Computed values

crystal, space group, case, lab value, theory, result
tetragonal ordered PdNiSi0.75Ge0.25, No. 107, -, -, hybrid DFT (HSE06), formation energy from the elements -0.72 eV atom⁻¹
tetragonal PdSc2Zr, No. 123, +1% (001) biaxial strain, -, DFT (r2SCAN), volume 21.0 A^3/atom
tetragonal AsTeU, No. 129, "+4.5% equibiaxial strain in (001), other strain components zero", "unstrained AsTeU (I4/mmm): ordered moment = 1.29 μB (for U, neutron diffraction)", DFT (r2SCAN), mean density of states in a window of roughly ±0.2 eV centred on EF 1.152 states/eV per atom; DOS spin polarization near EF 83.09 %; largest on-site spin moment 2.496 μB; strain energy per atom 51.10 meV per atom; avg. in-plane stress (+ = tension) 6.255 GPa
Rn, P63/mmc, -, -, PET-MAD-S 1.6+D3(BJ) (machine-learned potential), G_VRH 0.95 GPa; Young's modulus E in the Hill approximation 2.62 GPa; total energy with respect to the face-centered cubic phase -2.61 meV per atom; polycrystalline Poisson's ratio ν (Hill average) 0.377